Simulation summary

Q: What does DFT (PBEsol) give for monoclinic KMnSe2 (C2/c)?
A: The avg. NN distance at the Mn site (4 neighbors) is 2.333 Å.

Q: What does DFT (PBE) give for Mn2STe (Cm)?
A: The avg. NN distance at the Mn site (4 neighbors) is 2.602 Å.